Within r²SCAN on HSE06 geometries, Zn on Si's site next to interstitial Fe in diamond cubic Si (Fd-3m) (charge -1, spin 3/2, about C3v symmetry, nucleus: Si with 3 Si at 2.34 to 2.37 Å, 1 Zn at 2.42 Å and 1 Fe at 2.65 Å, 2.65 Å from the atom with the most spin, mean of 3 alike) (remark: the isotropic part lacks core polarization) is found to have an A_iso(²⁹Si) of -15.4 MHz and a silicon-29 dipolar hyperfine coupling constant (A∥ − A_iso)/2 of -2.15 MHz. Within r²SCAN on HSE06 geometries, an oxygen–oxygen defect pair (O_C–O_C) in 4H-SiC (4H polytype, charge +1, spin 1/2, on the hexagonal site of C and the hexagonal site of C, about C1 symmetry, nucleus: Si with 3 C at 1.86 to 1.93 Å and 1 Si at 2.36 Å, 3.25 Å from the atom with the most spin) (remark: this charge is never the stable one; the isotropic part lacks core polarization) is found to have an A_iso(²⁹Si) of 34.8 MHz and a silicon-29 dipolar hyperfine coupling constant (A∥ − A_iso)/2 of 3.29 MHz.